Relaxed structures from a DFT study of B on C's site next to Sn on C's site in C (Fd-3m)

They can include metastable forms, forms that only their symmetry keeps from distorting, and reference structures, such as a clean host or a free molecule. Many lattices were held, and may come from another functional. Learned potentials proposed many of the starting structures, and made any amorphous part.

A supercell with the defect (1 B, 94 C and 1 Sn atoms, net moment 1 μB), relaxed in r2SCAN:
96
Lattice="-7.1196 3.5598 3.5598 -7.1196 -5.3397 1.7799 0 1.7799 8.8994" pbc="T T T"
C -4.012 -2.223 1.327
C -2.212 -0.444 1.302
C -4.926 -3.165 2.176
C -3.082 -1.314 2.18
C -1.348 0.433 2.216
C -4.873 0.5 2.174
C -5.982 -2.41 2.931
C -3.83 -0.249 2.939
C -7.601 -4.047 3.109
C -7.574 -0.439 3.113
C -5.783 1.358 3.103
C -2.189 1.371 3.117
C -6.736 -3.174 3.978
C -10.23 -3.101 4.004
C -8.457 -1.329 4.011
Sn -4.941 -1.297 4.044
C -6.727 0.507 3.981
C -3.06 0.506 3.983
C -8.461 2.244 3.991
C -4.894 2.232 4.007
C -11.121 -2.222 4.893
C -7.575 -2.227 4.901
C -9.349 -0.44 4.9
C -2.209 -0.444 4.895
C -7.6 1.377 4.891
C -3.986 1.361 4.901
C -5.786 3.115 4.893
B -6.036 -0.172 5.166
C -8.444 -3.101 5.783
C -13.802 -1.351 5.773
C -6.726 -1.361 5.847
C -10.238 -1.333 5.788
C -1.33 0.446 5.786
C -8.471 0.452 5.793
C -6.681 2.24 5.791
C -3.107 2.236 5.787
C -4.854 0.512 5.852
C -7.557 -4.002 6.674
C -9.339 -2.219 6.679
C -5.783 -2.236 6.698
C -11.133 -0.453 6.676
C -7.599 -0.448 6.715
C -3.986 -0.439 6.701
C -9.345 1.34 6.68
C -2.219 1.335 6.674
C -5.777 1.376 6.715
C -7.566 3.119 6.675
C -6.669 -3.126 7.572
C -8.461 -1.35 7.584
C -12.019 -1.34 7.566
C -4.894 -1.334 7.572
C -10.201 0.399 7.586
C -3.107 0.446 7.576
C -6.681 0.45 7.58
C -8.452 2.226 7.566
C -4.898 2.247 7.587
C -6.678 4.005 7.567
C -7.559 -2.239 8.45
C -11.123 -2.223 8.459
C -12.903 -0.457 8.453
C -9.332 -0.478 8.454
C -5.786 -0.447 8.454
C -7.566 1.335 8.458
C -4.004 1.34 8.457
C -5.783 3.124 8.464
C -10.946 1.159 8.651
C -8.453 -3.119 9.341
C -6.683 -1.347 9.33
C -8.468 0.436 9.334
C -4.9 0.445 9.34
C -6.678 2.226 9.346
C -3.12 2.232 9.335
C -10.24 -1.345 9.352
C -11.992 0.393 9.401
C -10.179 2.202 9.406
C -5.784 -2.264 10.195
C -9.348 -2.232 10.227
C -7.601 -0.45 10.192
C -5.784 1.333 10.222
C -7.557 3.114 10.237
C -4.007 3.148 10.204
C -11.127 -0.475 10.268
C -9.307 1.338 10.271
C -12.013 -1.333 11.127
C -8.473 -1.343 11.117
C -10.23 0.443 11.139
C -6.736 0.417 11.067
C -8.444 2.222 11.139
C -6.669 4.011 11.114
C -12.898 -0.453 12.006
C -9.342 -0.441 12.018
C -11.121 1.333 12.017
C -9.339 3.119 12.019
C -7.559 4.89 12
C -12.017 0.428 12.888
C -10.238 2.227 12.907

A supercell with the defect (1 B, 94 C and 1 Sn atoms, net moment 1 μB), relaxed in HSE06:
96
Lattice="-7.1196 3.5598 3.5598 -7.1196 -5.3397 1.7799 0 1.7799 8.8994" pbc="T T T"
C -4.013 -2.223 1.327
C -2.212 -0.444 1.302
C -4.925 -3.165 2.176
C -3.082 -1.315 2.18
C -1.348 0.433 2.217
C -4.874 0.501 2.174
C -5.982 -2.41 2.931
C -3.83 -0.248 2.939
C -7.601 -4.047 3.109
C -7.574 -0.44 3.112
C -5.783 1.358 3.103
C -2.189 1.371 3.117
C -6.737 -3.174 3.979
C -10.23 -3.102 4.004
C -8.457 -1.33 4.011
Sn -4.94 -1.298 4.043
C -6.728 0.508 3.978
C -3.059 0.506 3.984
C -8.461 2.244 3.991
C -4.894 2.232 4.006
C -11.121 -2.222 4.893
C -7.574 -2.228 4.9
C -9.348 -0.44 4.899
C -2.21 -0.444 4.895
C -7.6 1.376 4.891
C -3.985 1.361 4.9
C -5.786 3.115 4.893
B -6.038 -0.17 5.169
C -8.444 -3.101 5.784
C -13.802 -1.35 5.774
C -6.727 -1.363 5.848
C -10.238 -1.333 5.787
C -1.33 0.446 5.786
C -8.47 0.452 5.792
C -6.68 2.239 5.791
C -3.107 2.236 5.787
C -4.852 0.513 5.853
C -7.557 -4.002 6.674
C -9.339 -2.219 6.679
C -5.783 -2.237 6.698
C -11.133 -0.452 6.676
C -7.599 -0.448 6.715
C -3.986 -0.439 6.701
C -9.345 1.34 6.68
C -2.219 1.335 6.674
C -5.778 1.376 6.715
C -7.567 3.119 6.675
C -6.669 -3.126 7.572
C -8.46 -1.35 7.584
C -12.019 -1.34 7.566
C -4.894 -1.334 7.572
C -10.201 0.399 7.585
C -3.107 0.446 7.577
C -6.68 0.45 7.58
C -8.452 2.226 7.566
C -4.898 2.247 7.588
C -6.678 4.005 7.567
C -7.559 -2.239 8.45
C -11.123 -2.222 8.459
C -12.903 -0.457 8.453
C -9.332 -0.478 8.455
C -5.786 -0.447 8.454
C -7.567 1.335 8.458
C -4.004 1.34 8.457
C -5.783 3.124 8.464
C -10.947 1.159 8.652
C -8.453 -3.118 9.341
C -6.682 -1.347 9.33
C -8.468 0.437 9.333
C -4.9 0.445 9.34
C -6.678 2.226 9.346
C -3.12 2.232 9.335
C -10.24 -1.345 9.352
C -11.993 0.393 9.401
C -10.178 2.203 9.406
C -5.784 -2.264 10.195
C -9.348 -2.232 10.227
C -7.601 -0.451 10.192
C -5.784 1.333 10.223
C -7.557 3.114 10.237
C -4.007 3.148 10.204
C -11.126 -0.475 10.268
C -9.307 1.337 10.271
C -12.014 -1.333 11.127
C -8.472 -1.343 11.117
C -10.23 0.443 11.138
C -6.736 0.418 11.067
C -8.444 2.223 11.139
C -6.669 4.012 11.114
C -12.898 -0.453 12.006
C -9.342 -0.441 12.018
C -11.121 1.333 12.017
C -9.339 3.119 12.019
C -7.559 4.89 12
C -12.016 0.428 12.888
C -10.238 2.227 12.907

A supercell with the defect (1 B, 94 C and 1 Sn atoms, net moment 1 μB), relaxed in PBEsol:
96
Lattice="-7.1196 3.5598 3.5598 -7.1196 -5.3397 1.7799 0 1.7799 8.8994" pbc="T T T"
C -4.012 -2.224 1.328
C -2.213 -0.444 1.302
C -4.924 -3.165 2.176
C -3.083 -1.317 2.18
C -1.349 0.432 2.217
C -4.875 0.5 2.174
C -5.984 -2.413 2.928
C -3.827 -0.247 2.936
C -7.602 -4.048 3.109
C -7.572 -0.44 3.113
C -5.783 1.358 3.104
C -2.188 1.371 3.117
C -6.736 -3.174 3.98
C -10.23 -3.102 4.004
C -8.456 -1.33 4.011
Sn -4.941 -1.297 4.045
C -6.728 0.508 3.979
C -3.059 0.506 3.985
C -8.461 2.244 3.99
C -4.894 2.231 4.007
C -11.121 -2.222 4.893
C -7.574 -2.227 4.901
C -9.348 -0.44 4.899
C -2.211 -0.444 4.895
C -7.6 1.377 4.892
C -3.985 1.361 4.901
C -5.786 3.115 4.893
B -6.038 -0.169 5.17
C -8.443 -3.1 5.784
C -13.802 -1.351 5.774
C -6.727 -1.363 5.848
C -10.237 -1.333 5.787
C -1.331 0.446 5.786
C -8.47 0.452 5.792
C -6.681 2.239 5.791
C -3.107 2.237 5.787
C -4.85 0.513 5.854
C -7.557 -4.002 6.674
C -9.339 -2.219 6.678
C -5.783 -2.236 6.697
C -11.132 -0.452 6.675
C -7.599 -0.447 6.715
C -3.985 -0.439 6.7
C -9.346 1.34 6.68
C -2.219 1.335 6.674
C -5.778 1.376 6.715
C -7.567 3.119 6.675
C -6.669 -3.127 7.572
C -8.46 -1.351 7.584
C -12.019 -1.34 7.566
C -4.894 -1.334 7.571
C -10.201 0.398 7.583
C -3.107 0.446 7.577
C -6.681 0.45 7.58
C -8.453 2.226 7.566
C -4.898 2.247 7.588
C -6.678 4.005 7.567
C -7.559 -2.239 8.45
C -11.123 -2.222 8.459
C -12.903 -0.456 8.453
C -9.332 -0.478 8.455
C -5.786 -0.447 8.454
C -7.567 1.336 8.458
C -4.004 1.34 8.457
C -5.784 3.124 8.464
C -10.944 1.156 8.653
C -8.453 -3.118 9.341
C -6.682 -1.347 9.33
C -8.469 0.437 9.333
C -4.9 0.445 9.341
C -6.678 2.226 9.346
C -3.12 2.232 9.336
C -10.24 -1.345 9.352
C -11.994 0.393 9.4
C -10.179 2.204 9.406
C -5.784 -2.264 10.194
C -9.348 -2.232 10.227
C -7.601 -0.451 10.192
C -5.784 1.333 10.224
C -7.557 3.115 10.237
C -4.007 3.149 10.204
C -11.126 -0.475 10.268
C -9.307 1.337 10.271
C -12.014 -1.333 11.127
C -8.472 -1.343 11.117
C -10.23 0.443 11.138
C -6.736 0.419 11.067
C -8.444 2.223 11.139
C -6.67 4.011 11.113
C -12.898 -0.453 12.006
C -9.341 -0.441 12.018
C -11.12 1.333 12.016
C -9.339 3.118 12.019
C -7.559 4.89 12
C -12.016 0.427 12.888
C -10.237 2.226 12.907

A supercell with the defect (1 B, 94 C and 1 Sn atoms, net moment 1 μB), relaxed in RPBE:
96
Lattice="-7.1196 3.5598 3.5598 -7.1196 -5.3397 1.7799 0 1.7799 8.8994" pbc="T T T"
C -4.012 -2.224 1.328
C -2.212 -0.444 1.302
C -4.923 -3.165 2.176
C -3.083 -1.317 2.18
C -1.349 0.432 2.217
C -4.875 0.5 2.174
C -5.984 -2.413 2.928
C -3.827 -0.247 2.936
C -7.602 -4.048 3.109
C -7.572 -0.44 3.113
C -5.783 1.357 3.104
C -2.188 1.371 3.117
C -6.736 -3.174 3.98
C -10.23 -3.102 4.004
C -8.456 -1.33 4.011
Sn -4.943 -1.295 4.047
C -6.727 0.508 3.979
C -3.059 0.505 3.985
C -8.461 2.244 3.99
C -4.894 2.231 4.007
C -11.121 -2.222 4.893
C -7.573 -2.227 4.901
C -9.348 -0.44 4.899
C -2.211 -0.444 4.895
C -7.6 1.377 4.892
C -3.986 1.361 4.901
C -5.786 3.115 4.893
B -6.041 -0.167 5.172
C -8.443 -3.1 5.784
C -13.802 -1.351 5.773
C -6.726 -1.362 5.848
C -10.237 -1.333 5.787
C -1.331 0.446 5.786
C -8.47 0.452 5.792
C -6.681 2.239 5.791
C -3.107 2.236 5.787
C -4.852 0.513 5.853
C -7.557 -4.002 6.674
C -9.339 -2.219 6.678
C -5.783 -2.236 6.697
C -11.132 -0.452 6.675
C -7.599 -0.447 6.715
C -3.986 -0.439 6.7
C -9.346 1.34 6.68
C -2.219 1.335 6.674
C -5.778 1.376 6.715
C -7.567 3.119 6.675
C -6.669 -3.127 7.572
C -8.461 -1.351 7.584
C -12.019 -1.34 7.565
C -4.894 -1.334 7.571
C -10.201 0.399 7.583
C -3.107 0.446 7.577
C -6.681 0.45 7.58
C -8.453 2.226 7.566
C -4.898 2.248 7.588
C -6.678 4.005 7.567
C -7.559 -2.239 8.45
C -11.123 -2.222 8.459
C -12.903 -0.456 8.453
C -9.332 -0.478 8.454
C -5.786 -0.447 8.454
C -7.567 1.336 8.458
C -4.004 1.34 8.457
C -5.784 3.124 8.464
C -10.943 1.156 8.653
C -8.453 -3.119 9.341
C -6.682 -1.347 9.33
C -8.469 0.437 9.333
C -4.9 0.445 9.341
C -6.678 2.226 9.346
C -3.12 2.232 9.336
C -10.24 -1.345 9.352
C -11.994 0.393 9.4
C -10.179 2.204 9.406
C -5.784 -2.264 10.194
C -9.348 -2.232 10.227
C -7.601 -0.451 10.192
C -5.784 1.333 10.223
C -7.557 3.115 10.237
C -4.007 3.149 10.204
C -11.126 -0.475 10.268
C -9.307 1.337 10.271
C -12.014 -1.333 11.127
C -8.472 -1.343 11.117
C -10.229 0.443 11.138
C -6.736 0.419 11.067
C -8.443 2.223 11.139
C -6.67 4.011 11.114
C -12.898 -0.453 12.006
C -9.341 -0.441 12.018
C -11.12 1.333 12.016
C -9.339 3.118 12.019
C -7.559 4.89 12
C -12.016 0.427 12.888
C -10.237 2.226 12.907
